crystal	case	theory	remark	result
MoBr$_{2}$ on Si-terminated Mo$_{3}$Si(110) with 17.7 preadsorbed Si atoms per nm²	supercell area of 1.35 nm²	r2SCAN+rVV10//rev-vdW-DF2	the same calculation in rev-vdW-DF2 missed its lab check on clean surfaces; the surface itself rearranges; the search may have missed a lower arrangement of the layer	formation energy (against Mo(s), HBr(g) and H2(g)) -2.54 eV; change in adsorption energy from the clean surface (positive if weaker) 0.01 eV
CH$_{2}$CH$_{2}$I on Ru(0001) with 4.9 preadsorbed C$_{2}$H$_{5}$ per nm²	supercell area of 1.02 nm²	r2SCAN+rVV10//rev-vdW-DF2	the same calculation in rev-vdW-DF2 missed its lab check on clean surfaces; an adsorbed state may be short-lived; the layer has a lower arrangement that the search missed; the search may have missed a lower arrangement of the layer	formation energy (against CH4(g), HI(g) and H2(g)) 1.36 eV
CH$_{2}$CH$_{2}$I on Ir(111) with 2.9 preadsorbed CH$_{2}$CHCH$_{2}$ per nm²	supercell area of 1.03 nm²	optB88-vdW//rev-vdW-DF2	the same calculation in rev-vdW-DF2 missed its lab check on clean surfaces; the layer rearranges into a higher form than its reference, and a lower one may exist	formation energy (against CH4(g), HI(g) and H2(g)) 1.09 eV; change in adsorption energy from the clean surface (positive if weaker) 0.69 eV
HCO on Mo(110) with 7.1 preadsorbed CO per nm²	supercell area of 1.12 nm²	r2SCAN+rVV10//rev-vdW-DF2	the same calculation in rev-vdW-DF2 missed its lab check on clean surfaces; the layer rearranges into a higher form than its reference, and a lower one may exist	formation energy (against CH4(g), H2O(g) and H2(g)) 0.60 eV; change in adsorption energy from the clean surface (positive if weaker) 0.35 eV
O vacancy near the interface of Hf$_{0.5}$Zr$_{0.5}$O$_{2}$/SiO$_{2}$ on Si(001)	2.1 Å into the amorphous SiO2 from interface 2, the first interface of SiO2 with Hf0.5Zr0.5O2, at a site bonded to 2 Si, Fermi level at the VBM of Si, against O2 molecules	HISS	one site in one model; includes a wider rearrangement of the stack; not checked against measurements	formation energy (charge +2) 5.37 eV
SiBr$_{2}$CH$_{3}$(ads) on the mixed Mo–Si termination of tetragonal MoSi$_{2}$(110)	-	r2SCAN+rVV10//rev-vdW-DF2	the same calculation in rev-vdW-DF2 missed its lab check	formation energy (against CH4(g), SiH4(g), HBr(g) and H2(g)) -3.32 eV
interstitial H near the interface of SiO2 on relaxed Si0.25Ge0.75(001)	1.2 Å into the amorphous SiO2 from interface 2, bonded to 1 Ge at charge +1, bonded to 1 Si at charge -1, Fermi level at the VBM of Si0.25Ge0.75, against H2 molecules	DFT (r2SCAN)	one site in one model; not checked against measurements	formation energy (charge +1) 1.21 eV
SiBrCH$_{3}$ adsorbate on the Si-terminated (021) surface of ZrSi$_{2}$ (axis setting c < a < b)	-	RPBE//rev-vdW-DF2	the same calculation in rev-vdW-DF2 missed its lab check	formation energy (against CH4(g), SiH4(g), HBr(g) and H2(g)) -0.76 eV
amorphous gallium zinc oxide (1:1 Ga:Zn) with one O replaced by N	mean over sites, Fermi level at the conduction band minimum, against ½N$_{2}$ and ½O$_{2}$	hybrid DFT (HSE06)	a learned potential made the glass; not checked against measurements, and a related check on crystals missed; a single hole may be bound too weakly	formation energy (charge 0) 4.62 eV
cyclo[C(CH$_{3}$)N(CH$_{3}$)SiH$_{2}$N(CH$_{3}$)] on the mixed Ni/Si-terminated (010) surface of NiSi (b < a < c setting)	-	r2SCAN+rVV10//rev-vdW-DF2	the same calculation in rev-vdW-DF2 missed its lab check	formation energy (against CH4(g), NH3(g), SiH4(g) and H2(g)) 2.06 eV
Cp adsorbed on Pt(111)	-	r2SCAN+rVV10//rev-vdW-DF2	the same calculation in rev-vdW-DF2 missed its lab check	formation energy (against CH4(g) and H2(g)) 4.27 eV
Ge on Si's site near the interface of SiO2 on Si0.75Ge0.25(001) strained to Si	1.8 Å into the amorphous SiO2 from interface 2, at a site bonded to 4 O, Fermi level at the VBM of Si0.75Ge0.25, against Ge and Si	DFT (r2SCAN)	one site in one model; not checked against measurements	formation energy (charge 0) 3.30 eV
SiH$_{2}$CH$_{3}$_ad on the Si termination of tetragonal WSi$_{2}$(112) already bearing W adatoms at an areal density of 18.5 nm⁻²	supercell area of 1.24 nm²	optB88-vdW//rev-vdW-DF2	the same calculation in rev-vdW-DF2 missed its lab check on clean surfaces; an adsorbed state may be short-lived; the layer is metastable	formation energy (against CH4(g), SiH4(g) and H2(g)) -2.62 eV
H_i close to the Si(110)–SiO$_{2}$ boundary	3.0 Å into a-SiO$_{2}$ from interface 2, 1 O neighbours at q = +1, 1 Si neighbours at q = -1, E$_{F}$ = E$_{VBM}$(Si), vs. H$_{2}$ molecules	DFT (r2SCAN)	one site in one model; not checked against measurements	formation energy (charge +1) 0.74 eV
interstitial Cl in amorphous In-Ga-Zn oxide (In:Ga:Zn = 3:2:1)	at a site where it rests at charge -1 as a chloride ion, with Cl bonded to In at 2.60 Å, In at 2.85 Å, Fermi level at the conduction band minimum, against ½Cl2	HISS	a learned potential made the glass; not checked against measurements; one site in one model; includes a lasting rearrangement of the glass	formation energy (charge -1) -1.04 eV
Si-terminated HfSi(210) slab with SiH$_{3}$SiH$_{2}$SiH$_{2}$ adsorbed (bulk axes b < c < a)	-	RPBE//rev-vdW-DF2	the same calculation in rev-vdW-DF2 missed its lab check; an adsorbate has partly split	formation energy (against SiH4(g) and H2(g)) -0.99 eV
As_Al near the Al$_{2}$O$_{3}$/In$_{0.5}$Ga$_{0.5}$As(001) heterointerface on the cation-terminated face	5.8 Å into the amorphous Al2O3 from interface 1, the upper cation-terminated (001) face of In0.5Ga0.5As against Al2O3, at a site bonded to 5 O, Fermi level at the VBM of In0.5Ga0.5As, against grey As and fcc Al	DFT (r2SCAN)	one site in one model; not checked against measurements	formation energy (charge +2) 6.66 eV; formation energy (charge +1) 6.91 eV
Al(CH$_{3}$)$_{2}$ on Al/Ir-terminated IrAl(110) in the presence of preadsorbed PF$_{3}$ (2.9 × 10¹⁴ cm⁻²)	supercell area of 1.02 nm²	RPBE//rev-vdW-DF2	the same calculation in rev-vdW-DF2 missed its lab check on clean surfaces; a bond is so stretched that an adsorbate may be little more than its pieces	formation energy (against Al(s), CH4(g) and H2(g)) 0.55 eV; change in adsorption energy from the clean surface (positive if weaker) 0.29 eV
SiHI$_{2}$ on Si-terminated IrSi(011) (cell axes b < a < c) pre-covered with 19.1 Ir/nm²	supercell area of 1.57 nm²	RPBE//rev-vdW-DF2	the same calculation in rev-vdW-DF2 missed its lab check on clean surfaces; the surface itself rearranges; an adsorbed state may be short-lived	formation energy (against HI(g), SiH4(g) and H2(g)) -2.85 eV
adsorbed CHCHCHCHCH on Rh(100)	-	RPBE//rev-vdW-DF2	the same calculation in rev-vdW-DF2 missed its lab check	formation energy (against CH4(g) and H2(g)) 5.77 eV
SiH$_{3}$SiHSiH$_{3}$ adsorbed on the Si-terminated (011) surface of MnP-type RhSi (axes b < a < c) with 8.8 Cl per nm² adsorbed beforehand	supercell area of 1.58 nm²	optB88-vdW//rev-vdW-DF2	the same calculation in rev-vdW-DF2 missed its lab check on clean surfaces; an adsorbed state may be short-lived	formation energy (against SiH4(g) and H2(g)) -1.21 eV
interstitial hydrogen in amorphous indium tin zinc oxide (In:Sn:Zn = 3:1:2)	average for 3 sites where 1 In and 2 Zn surround the hydroxyl oxygen, Fermi energy at the conduction band edge, chemical potential set by ½H$_{2}$	hybrid DFT (HSE06)	a learned potential made the glass; not checked against measurements	formation energy (charge +1) -0.91 eV
Ga_Si near the SiO$_{2}$/Al$_{0.25}$Ga$_{0.75}$N polar-face interfaces	3.7 Å into the amorphous SiO2 from interface 1, the metal face, (0001), of Al0.25Ga0.75N against SiO2, at a site bonded to 4 O, Fermi level at the VBM of Al0.25Ga0.75N, against α-Ga and Si	DFT (r2SCAN)	one site in one model; not checked against measurements	formation energy (charge -1) 5.22 eV
HfO$_{2}$/GaN(0001) interface with a nearby nitrogen vacancy	1.5 Å into the GaN from interface 1, the Ga face, (0001), of GaN against HfO2, at a site bonded to 4 Ga, Fermi level at the VBM of GaN, against N2 molecules	HISS	one site in one model; not checked against measurements	formation energy (charge 0) 4.41 eV; formation energy (charge -1) 7.57 eV
interstitial O near the interface of amorphous Al2O3 on amorphous InGaZnO4	4.4 Å into the amorphous InGaZnO4 from interface 1, bonded to 2 O at charge +2, bonded to 2 Ga + 1 Zn at charge -2, Fermi level at the VBM of amorphous InGaZnO4, against O2 molecules	hybrid DFT (HSE06)	one site in one model; includes a wider rearrangement of the stack; the defect moves or rebonds away from this site; not converged with the cell's size; not checked against measurements	formation energy (charge -2) 4.11 eV
CH$_{3}$CC on η2-CuAl(001), Al/Cu termination, axes chosen so that b < c < a	-	RPBE//rev-vdW-DF2	the same calculation in rev-vdW-DF2 missed its lab check	formation energy (against CH4(g) and H2(g)) 4.52 eV
interstitial O near the interface of SiO2 on Si0.5Ge0.5(001) strained to Si	3.7 Å into the amorphous SiO2 from interface 2, bonded to 1 O + 1 Si at charge 0, bonded to 2 Si at charge -2, Fermi level at the VBM of Si0.5Ge0.5, against O2 molecules	hybrid DFT (HSE06)	one site in one model; not converged with the cell's size; its depth differs with its charge; not checked against measurements	formation energy (charge -2) 0.71 eV
CoCl(ads) on (Co,Si)-terminated CoSi(100) with H preadsorbed at 15.4 nm⁻²	supercell area of 1.17 nm²	RPBE//rev-vdW-DF2	the same calculation in rev-vdW-DF2 missed its lab check on clean surfaces; the program warned about an electronic state	formation energy (against Co(s), HCl(g) and H2(g)) -0.30 eV; change in adsorption energy from the clean surface (positive if weaker) 0.29 eV
an O vacancy near the interface of amorphous La2O3 on amorphous SiO2	1.6 Å into the amorphous SiO2 from interface 1, at a site bonded to 2 Si, Fermi level at the VBM of amorphous La2O3, against O2 molecules	DFT (r2SCAN)	one site in one model; not checked against measurements	formation energy (charge 0) 5.65 eV
interface-adjacent H interstitial at the coherent Al$_{0.5}$Ga$_{0.5}$N/GaN(0001) heterointerface	6.3 Å into the Al0.5Ga0.5N from interface 1, the Ga face, (0001), of GaN against Al0.5Ga0.5N, bonded to 1 Ga + 1 N at charge +1, bonded to 1 Al + 2 Ga at charge -1, Fermi level at the VBM of GaN, against H2 molecules	HISS	one site in one model; the H stays a proton, with its electrons on the stack's own atoms; not checked against measurements	formation energy (charge 0) 2.98 eV
CH3CNC(CH2)CH2 adsorbed on Al/Cu-terminated θ-CuAl2(101)	-	optB88-vdW//rev-vdW-DF2	the same calculation in rev-vdW-DF2 missed its lab check	formation energy (against CH4(g), NH3(g) and H2(g)) 5.16 eV
amorphous indium zinc oxide (In:Zn = 1:3 in atomic ratio) with interstitial oxygen	at a site where it sits at charge 0 as a peroxide ion, one O bonded to Zn at 1.98 and 2.00 Å, the other O to Zn at 1.99 Å and In at 2.14 Å, E$_{F}$ at the CBM, referenced to ½O$_{2}$	HISS	a learned potential made the glass; not checked against measurements, and a related check on crystals missed; a single hole may be bound too weakly; one site in one model; includes a lasting rearrangement of the glass	formation energy (charge -1) 0.42 eV